Within HSE06 with spin-orbit coupling, AgAsS2 [Cc] is found to have an excess of the least direct gap over the band gap by HSE06 with spin-orbit coupling of 0.38 eV and a narrowing of HSE06's band gap by spin-orbit coupling of 0.02 eV. Within r2SCAN meta-GGA, a CuBS2(210) slab [Pna2_1] (remark: may be polar) is found to have a surface energy of 0.5 J/m². Within r2SCAN meta-GGA, Pd5TlAs [P4/mmm] is found to have a formation energy of -0.4 eV per atom. Within strained cells' stresses (r2SCAN+rVV10), rock-salt PbTe [Fm-3m] (temperature: 300, bands: hse06, carriers: holes, doping: 19) is found to have a longitudinal modulus, as AMSET was given it of 81 GPa. Ge2AsSe2 [R-3m] was studied in r2SCAN+rVV10, where its density equals 5.39 g/cm³, its cohesive energy equals 3.46 eV/atom and its states at Fermi level equals 0.067 per eV per atom. In experiments on Ge2AsSe2 (amorphous), the density is 4.59 g/cm³. Ti5CN4 [I4/m] was studied in r2SCAN meta-GGA, where its formation energy equals -1.8 eV per atom. a Cu6AlSi(201) slab [Pmm2] was studied in r2SCAN meta-GGA, where its surface energy equals 1.4 J/m². Within r2SCAN, from the elastic constants, LaAcAl2O6 [P4/mmm] is found to have a longitudinal sound speed of a polycrystal of 7.15 km/s, a shear sound speed of a polycrystal of 4.25 km/s and a Debye temperature from the elastic constants of 623 K. Within r2SCAN+rVV10, Lu4Pt3N4 [P-43m] is found to have a formation energy of -0.7 eV per atom. Within r2SCAN+DMFT at 600 K with a fixed double counting, CoPt2 [Cmcm] (double counting: fixed, bands: r2scan, kelvin: 600) is found to have a resistivity's change with a tenth of the assumed scattering rate of 22 % and a paramagnet's electronic thermal conductivity at 600 K by DMFT of 34.0 W/(m K). Zn3P2 [P4_2/nmc] (temperature: 300) was studied in Boltzmann equation in PET-MAD, on a structure that the potential relaxed and DFT didn't, where its mean lattice thermal conductivity at 300 K by the Boltzmann equation in a learned potential equals 0.78 W/(m K), its lattice thermal conductivity in its best direction at 300 K by the Boltzmann equation in a learned potential equals 0.85 W/(m K), its lattice thermal conductivity in its worst direction at 300 K by the Boltzmann equation in a learned potential equals 0.64 W/(m K), its ratio of the best direction's lattice thermal conductivity to the worst's at 300 K by the Boltzmann equation in a learned potential equals 1.33, its mean lattice thermal conductivity with one isotope of each element at 300 K by the Boltzmann equation in a learned potential equals 0.78 W/(m K) and its mean width of the phonons, as a share of their frequency, at 300 K by the Boltzmann equation in a learned potential equals 6.85 %. Within r2SCAN meta-GGA, Re2Al [I4/mmm] is found to have a density of 15.57 g/cm³, an energy above competing phases of -67 meV/atom, a cohesive energy of 6.53 eV/atom and a states at Fermi level of 0.46 per eV per atom. Within HSE06 hybrid DFT, MgMnO2 [R-3m] (temperature: 300, grain: 20) (remark: without scattering by spins) is found to have a lattice thermal conductivity in its best direction at 300 K by the Boltzmann equation in HSE06 of 12.26 W/(m K), a mean lattice thermal conductivity with one isotope of each element at 300 K by the Boltzmann equation in HSE06 of 11.95 W/(m K), a lattice thermal conductivity along a at 300 K by the Boltzmann equation in HSE06 of 12.26 W/(m K), a lattice thermal conductivity along b at 300 K by the Boltzmann equation in HSE06 of 12.26 W/(m K) and a lattice thermal conductivity along c at 300 K by the Boltzmann equation in HSE06 of 10.89 W/(m K). Within a calculation of effective masses (r2SCAN on HSE06's structure, without spin-orbit coupling), BiAsO3 [P2_1/c] is found to have a holes' distance to the next band at their edge of 0.35 eV. Sr3PbSeS3 [Pm-3m] (carriers: electrons) was studied in HSE06 hybrid DFT, where its least vertical distance from the electrons' band to the next, near its edge, in HSE06, up to 5 eV equals 1.45 eV. YOs2Ge2 [I4/mmm] was studied in DFT (PBEsol), where its formation energy equals -0.4 eV per atom. an ordered In0.25Al0.75As(010) slab [Pmn2_1] was studied in r2SCAN+rVV10, where its surface energy equals 0.8 J/m². Ba4HgSi [P2_1/m] was studied in DFT (PBEsol), where its bulk modulus equals 20 GPa. Within r2SCAN+rVV10, SrCu2Ge2 [I4/mmm] is found to have a magnetic moment of 0.0 μB per atom. Within r2SCAN meta-GGA, Mo7N6 [R-3m] is found to have a magnetic moment of 0.0 μB per atom. Within r2SCAN meta-GGA, a V3W(110) slab [Fm-3m] is found to have a surface energy of 2.8 J/m². CuInGe2N4 [I-4] was studied in r2SCAN+rVV10, where its bulk modulus equals 181 GPa. In3SbSe2 [I4/mmm] was studied in r2SCAN+rVV10, where its magnetic moment equals 0.0 μB per atom. Within Boltzmann equation in PET-MAD, on a structure that the potential relaxed and DFT didn't, Mg2AlNbO6 [R3] (temperature: 300) is found to have a share of the lattice thermal conductivity that is tunnelling between modes at 300 K by the Boltzmann equation in a learned potential of 5.00 %, a share of the heat-carrying phonons' scattering that is by four-phonon collisions at 300 K by the Boltzmann equation in a learned potential of 3.0 %, a free path beyond which half of the heat is carried at 300 K by the Boltzmann equation in a learned potential of 37.6 nm, a lattice thermal conductivity along a at 300 K by the Boltzmann equation in a learned potential of 8.80 W/(m K), a lattice thermal conductivity along b at 300 K by the Boltzmann equation in a learned potential of 8.80 W/(m K) and a lattice thermal conductivity along c at 300 K by the Boltzmann equation in a learned potential of 8.14 W/(m K).